Computed values

hybrid DFT (HSE06) run on cubic Cs2NaCoC6N6 in Fm-3m, no. 225, +3.6% biaxial strain parallel to (001) (remark: doubtful: two programs disagree under PBEsol) finished: effective mass of electrons = 5.68 m_e
r2SCAN+D3(BJ) run on monoclinic C7H8N2O2 in Cc, no. 9 (remark: doubtful) finished: effective mass of electrons = 2.69 m_e